Computed values

When a Sr dopant on a Hf site complexed with an Y dopant on a Hf site in o-HfO2 (space group Pca2_1) is calculated with r2SCAN (remark: the host may rearrange around Sr_Hf(+1)), the binding energy of the complex for (Sr_Hf–Y_Hf) (q = 0) formed from Sr_Hf (q = +1) + Y_Hf (q = -1) (energy released on pairing) is 0.36 eV.